Relaxed structures from a DFT study of Al on Si's site near the interface of SiO2 on the polar faces of Al0.25Ga0.75N

They can include metastable forms and reference structures, such as a clean host or a free molecule. Learned potentials proposed many of the starting structures, and made any amorphous part.

A periodic cell (Al41Ga118H12N150O146Si65, net moment 1 μB), relaxed in HSE06:
532
Lattice="11.0371 11.4701 0 -11.9201 11.4701 0 0.8757 -0.6175 24.9292" pbc="T T T"
N -2.99 7.173 0.51
N -9.176 8.833 0.458
N 2.306 8.832 0.452
N -3.422 18.645 0.499
N -6.854 11.058 0.607
N 4.626 11.059 0.595
N -2.074 4.155 0.693
N 3.298 5.711 0.728
N 0.162 6.441 0.715
N -6.06 7.93 0.704
N 5.427 7.928 0.697
N -2.516 15.623 0.695
N 2.853 17.181 0.731
N -0.279 17.911 0.718
N -5.678 16.358 0.754
N 5.797 16.359 0.753
N -1.104 1.132 0.939
N 1.037 3.39 0.859
N -0.721 9.559 0.85
N -3.695 10.318 0.867
N 7.787 10.319 0.857
N -10.036 11.88 0.882
N 1.444 11.883 0.871
N -1.548 12.599 0.938
N -4.695 13.371 0.883
N 6.784 13.373 0.875
N 0.593 14.86 0.857
N -1.161 21.03 0.854
N -7.783 14.161 0.965
N 3.694 14.16 0.954
Ga -1.184 7.709 1.239
Ga -7.386 9.296 1.23
Ga 4.097 9.296 1.218
Ga -1.623 19.18 1.241
Ga -0.323 4.695 1.345
Ga -3.451 5.4 1.26
Ga 1.923 7.029 1.27
Ga -4.262 8.509 1.321
Ga 7.223 8.509 1.312
Al -10.422 10.06 1.289
Al 1.057 10.062 1.277
Ga -8.173 12.315 1.325
Ga 3.306 12.315 1.315
Ga -0.765 16.164 1.347
Ga -3.889 16.874 1.257
Ga 1.481 18.499 1.275
Ga -2.465 2.391 1.411
Ga 2.79 3.97 1.433
Al 5.022 6.169 1.381
Al -1.989 10.852 1.444
Al 9.491 10.853 1.441
Ga -5.126 11.552 1.365
Ga 6.354 11.553 1.353
Ga -2.906 13.859 1.415
Ga 2.347 15.437 1.431
Al 4.578 17.638 1.384
Al 0.595 1.652 1.466
Al 0.153 13.121 1.459
Ga -6.009 14.638 1.511
Ga 5.467 14.637 1.504
N -3.441 5.45 3.247
N -1.203 7.721 3.215
N -7.37 9.228 3.23
N 4.111 9.228 3.219
N 1.106 9.983 3.196
N -3.882 16.921 3.245
N -1.643 19.191 3.218
N 0.665 21.453 3.207
N 0.631 1.645 3.327
N -0.306 4.691 3.288
N 5.01 6.219 3.28
N 1.975 7.013 3.256
N -4.318 8.485 3.267
N 7.164 8.485 3.259
N -2.031 10.795 3.315
N 9.45 10.796 3.313
N -5.143 11.56 3.313
N 6.337 11.561 3.302
N -8.19 12.326 3.296
N 3.289 12.327 3.285
N 0.187 13.116 3.322
N -0.749 16.162 3.291
N 4.567 17.689 3.283
N 1.533 18.484 3.261
N 2.811 3.998 3.366
N -2.943 13.877 3.357
N 8.536 13.878 3.352
N -6.007 14.677 3.421
N 5.47 14.677 3.414
N 2.368 15.469 3.363
Ga 1.033 3.439 3.946
Ga -2.084 4.212 3.926
Al 3.266 5.751 3.907
Ga 0.166 6.483 3.872
Ga -2.962 7.223 3.897
Al -6.053 7.988 3.87
Al 5.428 7.99 3.86
Al 2.388 8.761 3.876
Ga -0.692 9.501 3.858
Ga -3.814 10.275 3.919
Ga 7.664 10.276 3.91
Ga -6.902 11.02 3.924
Ga 4.578 11.023 3.911
Ga -9.967 11.798 3.878
Ga 1.512 11.799 3.869
Ga -1.592 12.594 3.928
Ga 9.886 12.596 3.927
Ga -7.795 14.127 3.95
Ga 3.683 14.127 3.944
Ga 0.591 14.908 3.945
Ga -2.526 15.681 3.927
Al -5.596 16.448 3.922
Al 5.881 16.447 3.922
Al 2.823 17.22 3.91
Ga -0.274 17.953 3.877
Ga -3.403 18.693 3.894
Al 1.946 20.229 3.886
Ga -1.134 20.971 3.861
Ga -4.706 13.344 3.973
Ga 6.772 13.346 3.966
N 3.239 5.758 5.809
N 0.188 6.455 5.844
N -2.95 7.25 5.848
N -6.058 8.029 5.78
N 5.422 8.03 5.771
N 2.409 8.742 5.8
N -0.699 9.515 5.803
N -9.978 11.813 5.824
N 1.501 11.816 5.812
N -5.59 16.447 5.818
N 5.889 16.448 5.815
N 2.796 17.23 5.812
N -3.392 18.719 5.846
N 1.967 20.211 5.812
N -1.141 20.984 5.808
N 1 3.448 5.876
N -2.033 4.219 5.871
N -3.85 10.312 5.876
N 7.629 10.313 5.866
N -6.876 11.01 5.888
N 4.604 11.015 5.873
N -1.598 12.585 5.862
N 9.883 12.587 5.86
N -4.725 13.313 5.908
N 6.756 13.316 5.899
N -7.801 14.122 5.889
N 3.677 14.125 5.881
N 0.557 14.919 5.874
N -2.476 15.689 5.873
N -0.252 17.925 5.851
Ga 2.784 3.961 6.449
Al -0.291 4.701 6.448
Al 1.93 6.985 6.406
Al -7.331 9.255 6.447
Al 4.149 9.262 6.431
Ga 1.059 10.038 6.439
Ga -2.04 10.782 6.444
Ga 9.437 10.786 6.439
Ga 2.343 15.432 6.45
Al -0.733 16.17 6.45
Al 1.49 18.455 6.42
Ga 0.618 21.503 6.448
Ga 0.62 1.627 6.466
Ga -3.394 5.468 6.514
Ga 5.016 6.254 6.491
Ga -1.17 7.749 6.455
Ga -4.298 8.509 6.495
Ga 7.181 8.513 6.485
Al -5.149 11.559 6.482
Al 6.33 11.564 6.47
Ga -8.217 12.313 6.476
Ga 3.261 12.317 6.466
Ga 0.18 13.096 6.463
Ga -2.933 13.87 6.454
Ga 8.546 13.872 6.451
Ga -6.019 14.661 6.486
Ga 5.459 14.662 6.482
Ga -3.837 16.938 6.514
Ga 4.575 17.72 6.498
Ga -1.613 19.217 6.455
N -0.289 4.671 8.331
N 1.932 6.96 8.306
N 4.189 9.243 8.338
N -0.735 16.143 8.334
N 1.493 18.435 8.324
N 0.654 1.585 8.41
N 2.817 3.922 8.386
N -1.194 7.778 8.402
N 7.143 8.489 8.449
N -7.294 9.233 8.36
N -10.409 10.095 8.412
N 1.073 10.102 8.396
N -2.03 10.769 8.38
N 9.447 10.774 8.374
N -5.153 11.581 8.378
N 6.33 11.588 8.362
N -8.243 12.357 8.433
N 3.236 12.364 8.416
N 0.211 13.055 8.403
N -2.939 13.86 8.373
N 8.545 13.862 8.369
N -6.051 14.704 8.444
N 5.429 14.706 8.434
N 2.372 15.395 8.384
N -1.64 19.244 8.402
N -3.437 5.449 8.466
N -6.411 6.25 8.491
N 5.066 6.255 8.491
N -4.338 8.485 8.459
N -3.884 16.919 8.47
Ga 0.12 6.467 8.928
Ga 2.389 8.768 8.877
Al -7.799 14.149 8.934
Al 3.68 14.152 8.93
Ga -0.321 17.937 8.932
Ga 1.947 20.235 8.905
Ga 1.037 3.398 9.029
Ga -2.056 4.171 9.012
Ga 3.277 5.691 9.002
Ga -3.809 10.285 8.994
Ga 7.665 10.293 8.983
Ga -6.908 11.039 9.014
Ga 4.571 11.055 8.998
Al -9.965 11.84 9.027
Al 1.519 11.845 9.029
Ga -1.604 12.575 8.961
Ga 9.872 12.577 8.965
Ga -4.706 13.383 9.015
Ga 6.773 13.39 9.009
Ga 0.595 14.865 9.027
Ga -2.501 15.64 9.011
Ga 2.843 17.157 9.023
Ga -2.956 7.244 9.1
Al -6.048 8.01 9.146
Al 5.428 8.028 9.123
Ga -0.683 9.544 9.075
Al -5.598 16.428 9.126
Al 5.885 16.427 9.133
Ga -3.403 18.717 9.097
Ga -1.142 21.012 9.065
N 2.376 8.682 10.788
N -7.829 14.19 10.775
N 3.651 14.203 10.766
N 1.924 20.164 10.843
N -2.034 4.114 10.922
N 0.164 6.488 10.853
N -3.772 10.296 10.911
N 7.703 10.302 10.896
N -1.617 12.593 10.863
N 9.868 12.592 10.867
N -2.491 15.584 10.924
N -0.282 17.963 10.857
N 1.005 3.32 10.978
N 3.209 5.729 10.996
N -2.931 7.247 11.039
N -6.941 11.021 11.005
N 4.552 11.045 10.976
N -9.934 11.854 10.977
N 1.552 11.873 10.963
N -4.664 13.39 10.965
N 6.824 13.401 10.953
N 0.55 14.789 10.972
N 2.769 17.199 11.005
N -3.385 18.718 11.039
Al 1.882 6.969 11.132
N -6.128 8.083 11.136
N 5.349 8.103 11.119
N -0.623 9.587 11.072
N -5.618 16.414 11.114
N 5.88 16.408 11.095
N -1.093 21.052 11.063
Al 1.441 18.427 11.154
Ga -8.131 12.452 11.443
Al 0.554 1.55 11.539
Ga -0.275 4.682 11.524
Ga -10.305 10.047 11.541
Ga -2.026 10.832 11.526
Ga 9.436 10.84 11.538
Ga -5.117 11.583 11.508
Ga 6.363 11.598 11.495
Ga 3.358 12.469 11.471
Al 0.115 13.011 11.534
Al -2.893 13.841 11.538
Al 8.589 13.848 11.539
Ga -0.721 16.148 11.514
Ga 2.757 3.895 11.638
Al 3.926 9.376 11.619
Ga 1.224 10.06 11.585
Ga -6.098 14.544 11.58
Ga 5.384 14.554 11.57
Ga 2.312 15.365 11.635
Ga -3.309 5.412 11.661
Ga 4.963 6.26 11.697
Ga -1.131 7.751 11.729
Ga -4.25 8.544 11.671
Ga 7.228 8.564 11.668
Al -7.531 9.332 11.655
Ga -3.753 16.887 11.657
Ga -1.583 19.214 11.729
Ga 4.538 17.691 11.794
O 2.658 9.837 12.96
O 4.64 13.473 13.023
O -8.768 9.712 13.111
O -6.82 13.503 13.053
O 0.271 0.989 13.166
H 2.858 3.83 13.164
O -0.206 12.427 13.152
O -2.607 13.61 13.229
O 8.901 13.626 13.227
H 2.355 15.264 13.159
H -1.385 19.326 13.249
O -0.1 5.148 13.264
H -0.93 7.846 13.251
O -4.988 11.393 13.277
O 6.566 11.466 13.258
O -0.584 16.628 13.25
O -2.782 5.247 13.379
O -3.941 8.919 13.437
O 7.542 8.953 13.429
O -3.274 16.718 13.388
O 4.912 6.264 13.65
O 4.53 17.547 13.623
O -2.395 11.049 13.706
O 9.131 11.052 13.671
Si -1.62 12.557 13.931
Si 9.883 12.57 13.926
Si -3.973 10.41 14.019
Si 7.532 10.449 14.01
Si -1.4 5.237 14.198
Si -1.877 16.707 14.188
O 3.26 7.594 14.561
Si 4.766 13.744 14.637
Si -8.471 9.289 14.702
Al 2.975 9.373 14.658
Si -6.71 13.746 14.663
O 2.851 19.183 14.698
O 4.521 10.05 14.83
O 5.926 14.9 14.78
O -5.606 14.956 14.828
O -7.112 10.096 14.958
Si 3.703 17.827 14.975
Si 4.101 6.314 15.09
O 3.284 14.179 15.132
O -1.298 4.004 15.236
O -1.408 6.546 15.189
O -8.205 14.105 15.186
O -1.777 15.476 15.224
O 2.558 16.694 15.223
O -1.875 18.019 15.175
O 3.034 5.133 15.261
O -0.853 1.447 15.473
O -4.545 10.467 15.541
O 7.006 10.549 15.54
O -1.291 12.933 15.465
O -6.239 12.508 15.569
O 5.192 12.504 15.558
O 1.153 3.192 15.738
O 0.706 14.713 15.664
O -9.623 9.555 15.812
Si 5.424 10.921 15.807
Si 2.245 15.215 15.802
Si 2.687 3.663 15.877
O -3.734 5.566 15.912
O 1.828 9.427 15.919
Si -6.075 10.932 15.868
O -4.209 17.064 15.935
Si -0.427 2.928 16.025
Si -0.855 14.422 15.993
Si -4.816 15.547 16.124
Si 6.671 15.526 16.082
O -6.429 6.543 16.346
Si -2.548 6.647 16.312
Si -2.999 18.135 16.309
O 5.013 6.537 16.418
O -2.886 8.232 16.567
O 8.609 8.255 16.55
O -0.628 9.643 16.712
O 7.692 14.461 16.742
O -1.026 21.11 16.664
O -3.79 14.474 16.751
Si 0.903 9.353 17.216
O -5.988 15.718 17.235
O 5.487 15.71 17.176
Si 0.507 20.859 17.162
O 4.95 10.57 17.315
O 2.989 3.767 17.435
Si -2.069 9.367 17.403
Si 9.449 9.382 17.375
O -6.524 10.599 17.374
O 2.52 15.257 17.371
O -0.875 3.014 17.588
O -1.297 14.513 17.562
O -2.95 10.706 17.683
O 8.59 10.727 17.667
Si 5.141 17.205 17.682
Si 5.582 5.73 17.764
O -2.026 6.15 17.763
O -2.471 17.637 17.756
O 0.629 19.405 17.916
O 0.975 7.9 17.99
Si -2.431 2.938 18.088
Si -2.843 14.418 18.08
O -10.068 10.536 18.232
O 1.367 10.502 18.289
O -4.573 6.254 18.513
O 6.913 6.261 18.56
Si 2.671 16.059 18.74
O 3.933 17.079 18.736
Si 3.101 4.589 18.802
O 4.369 5.607 18.805
Si -3.063 5.751 18.941
O -1.666 8.896 18.904
Si -6.548 11.031 18.928
Si 4.917 10.994 18.87
O -3.027 13.043 18.88
O 8.405 13.039 18.896
O -2.064 20.364 18.868
O 1.798 5.518 18.999
Si -3.472 11.506 19.01
Si 8 11.49 18.992
O 1.372 16.999 18.965
Si -3.482 17.229 18.952
O -2.913 4.139 19.077
O 4.014 12.333 19.077
O -7.464 12.362 19.111
O -3.328 15.617 19.075
O 6.431 11.379 19.214
Si 1.342 7.039 19.323
O -5.043 11.453 19.257
Si 0.944 18.527 19.271
O -7.041 9.74 19.795
O 4.411 9.712 19.754
Si -10.255 11.075 19.763
Si 1.212 11.067 19.803
O 2.916 14.867 19.788
O 3.343 3.411 19.86
O 2.085 1.148 19.995
O 2.588 7.781 20.033
O 1.647 12.612 19.999
O 2.184 19.259 19.999
Si -8.358 13.302 20.1
Si 3.13 13.292 20.059
Si -1.558 9.827 20.233
Si 9.937 9.829 20.197
O 11.17 10.859 20.181
O -2.589 6.461 20.307
O 0.082 6.848 20.34
O -2.84 10.789 20.318
O -0.314 10.845 20.253
O 8.641 10.768 20.296
O -2.994 17.94 20.307
O -0.331 18.362 20.281
Si -8.215 9.089 20.712
Si 3.256 9.086 20.712
O -9.363 10.222 20.799
O 2.127 10.232 20.837
Si -1.321 7.101 21.086
Si -1.719 18.589 21.069
O -1.875 20.178 21.335
O -1.47 8.691 21.358
O -7.577 13.339 21.507
O 3.921 13.345 21.465
O -6.128 11.208 22.116
O 5.348 11.206 22.103
O -7.844 8.647 22.235
O 3.648 8.645 22.235
O -1.402 6.447 22.594
Si -6.669 12.624 22.61
Si 4.807 12.627 22.583
O -1.809 17.932 22.579
O 5.363 4.198 23.235
O -5.341 8.632 23.181
O 6.155 8.633 23.178
O 4.914 15.669 23.238
O 0.004 4.283 23.297
O 1.569 7.31 23.261
O -0.438 15.749 23.299
O 1.123 18.779 23.265
O -1.262 1.919 23.391
O -2.697 4.095 23.4
O 2.766 4.703 23.354
O -4.089 6.249 23.421
O -5.48 13.412 23.381
O -1.71 13.385 23.394
O 5.995 13.412 23.363
O -3.134 15.568 23.396
O 2.319 16.169 23.359
O -4.511 17.725 23.408
O 1.557 0.869 23.522
Ga -5.455 10.368 23.549
Ga 6.027 10.372 23.535
O 1.105 12.334 23.516
O 4.689 6.61 23.557
O -2.765 8.323 23.604
O 8.738 8.328 23.585
Si 2.716 8.373 23.553
O -1.144 10.337 23.649
O 10.344 10.346 23.645
O -3.713 10.901 23.601
O 7.77 10.903 23.591
O 4.231 18.083 23.562
Si 2.27 19.843 23.559
Ga 1.202 5.569 23.688
Si -2.537 6.738 23.707
O -9.449 9.86 23.688
O 2.033 9.859 23.688
O 3.683 12.14 23.726
Ga -4.896 15.186 23.733
Ga 6.577 15.184 23.728
Ga 0.758 17.038 23.693
Si -2.956 18.214 23.689
Si -1.264 3.462 23.806
O -7.786 12.128 23.753
Si -1.705 14.929 23.808
Ga -0.19 0.59 23.888
Si 4.215 5.076 23.857
Si -5.333 7.233 23.859
Si 6.16 7.233 23.851
Ga -0.639 12.053 23.886
Si 3.767 16.546 23.86
Si -2.614 9.848 24.029
Si 8.872 9.853 24.019
Si 2.285 11.414 24.041
Si -9.192 11.411 24.054
H 1.941 2.752 24.765
H 0.096 9.04 24.761
H -3.857 12.721 24.789
H 7.624 12.725 24.78
H 1.497 14.227 24.763
H -0.338 20.511 24.764
H -6.813 13.578 24.882
H 4.661 13.578 24.871
